DFT results

crystal  space group  case  measured  method  bulk modulus K [GPa]
CuHfSi  No. 194  -  -  DFT-HSE06  152
Pb3Ru2La3  No. 12  -  -  DFT-PBEsol  72
Mg3Cu2Pb2P4  P-3m1  -  -  PET-OMat-S (machine-learned potential)  52
Ni4Ir3RuGe4  No. 156  -  -  PET-OMat-S (machine-learned potential)  162
ST12 Ge  -  -  bulk modulus = 76 GPa (Ge-III, st12, pressure derivative fixed at 5, compression)  SevenNet-0 (machine-learned potential)  40
Zn3Ni4Mg  No. 123  in the unit cell of MgPd4Zn3  -  MACE-MPA-0 (machine-learned potential)  46
Pb2Ag2Y  No. 139  -  -  DFT-r2SCAN  63
Al2CrTa3C2  No. 156  -  -  DFT-PBEsol  200
Cd2Au2La  No. 139  in the unit cell of LaAu2Zn2  -  DFT-r2SCAN  145
Ga2Li2O3Te  No. 5  -  -  DFT-PBEsol  54
MoTi2Ge6  No. 21  -  -  DFT-r2SCAN  141
InRuMg2  No. 194  -  -  PET-OMAD-S (machine-learned potential)  83